- InAl₃As₂Sb₂ (#160): DFT (LDA) K0 60 GPa
- Cs2Zn3Zr2S8 (P-1): MACE-MPA-0+D3(BJ) (machine-learned potential) K0 28 GPa